First-principles data

Calculations on a free-standing (110) film of 8 cation layers cut from monoclinic (P21/c) Hf0.5Zr0.5O2 (Hf and Zr in alternate planes, 1×2 cell, bare) with r2SCAN+rVV10 (remark: not checked against measurements; the k-mesh can miss a band edge) yield a bulk-referenced EA on the higher-vacuum-level side of the slab of 1.83 eV and an electron affinity χ of the lower-E_vac face, referenced to the bulk conduction band minimum of 1.79 eV.